| compound | system | theory | remark | result |
|---|---|---|---|---|
| otherwise H-covered Si(001)-2×1 with rebonded SB steps | reaction Si3H8(g) → Si2H5* + SiH3* (dissociative adsorption) at the two atoms of the upper terrace's last dimer (bare Si and bare Si), 4.73 nm² cell | transition-state theory on HSE06-D3(BJ)//r²SCAN+rVV10 | r2SCAN+rVV10 missed its lab check on barriers | log10 of the rate of crossing the barrier in s⁻¹ (from the gas at 1 Torr, per free site, 400 °C) 1.2; log10 of the rate of crossing the barrier in s⁻¹ (from the gas at 1 Torr, per free site, 600 °C) 1.1; log10 of the rate of crossing the barrier in s⁻¹ (from the gas at 1 Torr, per free site, 800 °C) 1.1; log10 of the rate of crossing the barrier in s⁻¹ (from the gas at 1 Torr, per free site, 1000 °C) 1.1; log10 of the rate constant of crossing the barrier in s⁻¹ (from the adsorbed state, 400 °C) 8.1; log10 of the rate constant of crossing the barrier in s⁻¹ (from the adsorbed state, 600 °C) 9.0 |
| silylated alpha-cristobalite SiO2 (101) surface, 2.4 O-SiMe3 and 2.4 OH per square nanometer | etch step (*O)Si(CH3)3 + FNO(g) → (*O)SiF(CH3)2 + CH3(NO)(g) (FNO replacing CH3), simulation cell with a 1.63 nm² cross-section parallel to the surface | transition-state theory on rev-vdW-DF2//r²SCAN+rVV10 | r2SCAN+rVV10 missed its lab check on barriers; a lower path may exist | log10 of the rate of crossing the barrier in s⁻¹ (from the gas at 1 Torr, per free site, 25 °C) -19.2; log10 of the rate of crossing the barrier in s⁻¹ (from the gas at 1 Torr, per free site, 250 °C) -10.8; log10 of the rate of crossing the barrier in s⁻¹ (from the gas at 1 Torr, per free site, 600 °C) -6.1; log10 of the rate constant of crossing the barrier in s⁻¹ (from the adsorbed state, 25 °C) -10.4 |